Computed values

## In5Si2 (Cmcm, No. 63)
PBEsol results
formation energy: 0.0 eV per atom

## Cs4VS4 (P42/nmc, No. 137)
r2SCAN+rVV10 results
formation energy: -1.4 eV per atom

## InC (Pcc2, No. 27)
r2SCAN+rVV10 results
formation energy: 0.0 eV per atom

## W2CuSn (P4/nmm, No. 129)
r²SCAN results
formation energy: 0.2 eV per atom

## GeWO4 (Pnna)
B3LYP results
formation energy: -1.9 eV per atom

## Sr4SiSe2 (Pmmn, No. 59)
r²SCAN results
formation energy: -1.5 eV per atom

## NiPtGeO5 (P-1, No. 2)
r2SCAN+U results
formation energy: -1.3 eV per atom

## AlB3C3 (C2/m, No. 12)
r²SCAN results
formation energy: -0.1 eV per atom